rev-vdW-DF2 predicts that Al(N(CH3)2)2Cl(ads) on aluminum/iridium-terminated IrAl(110) has a shortest interfacial Al–Ir bond, adsorbate Al to surface Ir of 2.47 angstrom, a shortest aluminum-aluminum bond from adsorbate to surface of 2.94 angstrom, a shortest interfacial N–Al bond, adsorbate N to surface Al of 2.04 angstrom, an intramolecular Al–N bond length of the adsorbed species of 1.99 angstrom, a max. C-N bond length (adsorbate) of 1.49 angstrom and an intramolecular Al–Cl bond length of the adsorbed species of 2.17 angstrom. rev-vdW-DF2 gives AlH2(N,N'-dimethylacetamidinate) adsorbed on Ir(111) (Me-amd: N,N'-dimethylacetamidinate) (remark: a bond is so stretched that an adsorbate may be little more than its pieces) a shortest interfacial Al–Ir bond, adsorbate Al to surface Ir of 2.50 angstrom, a shortest interfacial H–Ir bond, adsorbate H to surface Ir of 1.62 angstrom, a max. Al-N bond length (adsorbate) of 1.94 angstrom, a max. C-N bond length (adsorbate) of 1.44 angstrom, an intramolecular Al–C bond length of the adsorbed species of 2.36 angstrom and a carbon–carbon bond length in the adsorbate of 1.49 angstrom.